Calculated properties

We ran rev-vdW-DF2//r2SCAN+rVV10 on the ligand transfer F* + HBr → Br* + HF, which hands Br to a top Si atom (originally bonded to 3 O and 1 F) on amorphous SiO<sub>2</sub> with 4.1 F/nm² (1.45 nm² cell) (remark: r2SCAN+rVV10 missed its lab check on barriers; one patch of a glass that a learned potential made; the surface is metastable, as it has a lower form) and found that its activation barrier (from the adsorbed state) is 1.80 eV, its transition-state energy (relative to the separated reactants) is 1.53 eV, its reverse barrier (from the adsorbed products) is 1.07 eV and its overall barrier (largest rise from any state to a later one, desorption included) is 1.80 eV.